Simulation summary

Crystal & Case & Method & Remark & Result \\
\hline
amorphous gallium zinc oxide with an atomic Ga:Zn ratio of 5:1 & O atom (of those within 4 Å) whose 1s level changes most at an O vacancy (charge 0) & r2SCAN with a full core hole & such values missed their lab check; a learned potential made the glass; some sites include a lasting rearrangement of the glass & O K-edge XAS center-of-mass shift vs. the same atom with no defect (avg. of 32 sites) -0.08 eV; change in centroid energy of an atom's O K-edge absorption on introducing the defect, lowest of 32 sites -0.66 eV; shift in the centre of gravity of the O K-edge absorption with respect to the same atom in the absence of the defect, maximum across 32 sites 0.33 eV; standard deviation (1σ) of the O K-edge absorption centroid shift over 32 sites 0.23 eV; O K-edge XANES centre-of-gravity shift relative to the defect-free host at the same atom, averaged over the 3 sites coordinated by 2 Ga -0.39 eV; O K-edge absorption centroid shift relative to the same atom without the defect, averaged over the 14 sites coordinated by 2 Ga and 1 Zn -0.01 eV \\
amorphous mixed oxide of indium, gallium and zinc in the atomic proportions 2:3:1 & hydroxyl's O at interstitial H (charge +1) & LAK with a full core hole on r2SCAN geometries & such values missed their lab check; a learned potential made the glass; some sites aren't minima in HSE06; some sites include a lasting rearrangement of the glass & O K-edge XAS center-of-mass shift vs. the same atom with no defect (avg. of 34 sites) 0.95 eV; change in centroid energy of an atom's O K-edge absorption on introducing the defect, lowest of 34 sites 0.44 eV; shift in the centre of gravity of the O K-edge absorption with respect to the same atom in the absence of the defect, maximum across 34 sites 1.65 eV; standard deviation (1σ) of the O K-edge absorption centroid shift over 34 sites 0.29 eV; O K-edge XANES centre-of-gravity shift relative to the defect-free host at the same atom, averaged over the 4 sites coordinated by 2 Ga 0.92 eV; O K-edge absorption centroid shift relative to the same atom without the defect, averaged over the 3 sites coordinated by 2 In and 1 Zn 1.14 eV \\